| Crystal | Symmetry | System | Theory | Maximum PF/τ at 300 K [×10¹⁰ W/(m K² s)] | Maximum PF/τ at 600 K [×10¹⁰ W/(m K² s)] | Maximum PF/τ at 900 K [×10¹⁰ W/(m K² s)] |
|---|---|---|---|---|---|---|
| Ba3LaScS6 | R-3c | holes | HSE06 + SOC | 9.9 | 18 | 23 |